ordered CdS₀.₅Te₀.₅ in No. 156 by PBEsol → mean atomic volume 29.2 Å3/atom
Ga3BP4 in P-4m2 by PBEsol → transverse sound velocity vt of the polycrystalline aggregate 3.960 km s⁻¹, θD from the mean sound velocity 501.2 K
AuIn₂ in No. 123 by r2SCAN → phonon-limited resistivity along the c axis at 300 K 20.15 μΩ cm, electron-phonon coupling constant λ 0.750, electronic mean free path at T = 300 K 6.680 nm; vs expt.: AuIn2 (Fm-3m): resistivity 6.3 μΩ cm (273 K)
ScHfO in No. 129 by vdW-DF3-opt2 → mean atomic volume 14.7 Å3/atom